| compound | case | functional | remark | TS energy shift, covered minus clean surface, gas-referenced [eV] |
|---|---|---|---|---|
| reaction Ru(C2H5)Cp(CO)2* + O* → Ru(cyclo[CCHCHCHCH])(C2H5)(CO)2* + OH* on Ru(0001) precovered with 7.5 O per nm² | surface cell area 1.59 nm² | rev-vdW-DF2 | this method missed its lab check on clean surfaces' barriers; the clean surface's cell may differ in width | 1.03 |
| HCOOH* dissociation to COOH* and H* on the PhEt-covered Mo(110) surface (1.7 PhEt/nm²) | 1.75 nm² cell, PhEt: ethylbenzene | rev-vdW-DF2 | this method missed its lab check on clean surfaces' barriers; the barrier may be too high, as the path starts above the reactants' lowest state; the search may have missed a lower arrangement of the layer; the clean surface's cell may differ in width | 0.00 |
| reaction Rh(cod)(Cp)* → Rh(Cp)* + cod* on Rh(111) precovered with 5.1 O per nm² | 1.57 nm² cell, cod: 1,5-cyclooctadiene | r²SCAN+rVV10//rev-vdW-DF2 | the same calculation in rev-vdW-DF2 missed its lab check on clean surfaces' barriers; DFT didn't follow the whole path; the slab's lower magnetic state isn't used; the clean surface's value is doubtful | -0.02 |
| NH$_3$* → NH$_2$* + H* on Ir(111) at a MeCp precoverage of 1.2 nm⁻² | surface cell area 1.61 nm² | RPBE//rev-vdW-DF2 | the clean surface's cell may differ in width | 0.15 |